First-principles data

Crystal & Case & Functional & Remark & Energy of OH addition to the stoichiometric interface with respect to O$_{2}$ and H$_{2}$ at 0 K, uncorrected [eV per OH added] \\
\hline
short-circuited Rh(111)/Hf$_{0.5}$Zr$_{0.5}$O$_{2}$(111)/Rh(111) capacitor with the film in the ferroelectric Pca2_1 phase & 6 cation planes thick, ordered alloy, fcc Rh strained to fit the film, abrupt single-domain model, polarization counted from cubic fluorite, with 1/2 O added and 1/2 H added for each outermost cation at its top interface, polarized toward the top interface & r²SCAN+rVV10 & not checked against measurements; includes any change in the interface's reconstruction & -2.94 \\
a shorted capacitor of polar (Pca21) Hf0.5Zr0.5O2 (001) between RuAl(110) electrodes & 8 cation planes thick, ordered alloy, CsCl-type RuAl strained to fit the film, abrupt single-domain model, polarization counted from cubic fluorite, with 1/2 O added and 1/2 H added for each outermost cation at its top interface, polarized toward the top interface & r²SCAN+rVV10 & not checked against measurements; includes any change in the interface's reconstruction & -4.54 \\